First-principles data

GdInO3 (space group P63cm), interstitial Li
functional: r²SCAN
excess volume of the cell with one added Li atom over the pristine cell: 7.3 Å³
change in total magnetization of the cell upon insertion of one Li atom: 0.04 Bohr magnetons

tetragonal Rh2HfAl (space group I4/mmm)
functional: r²SCAN
modulus of elasticity in shear: 85 GPa
elastic modulus: 224 GPa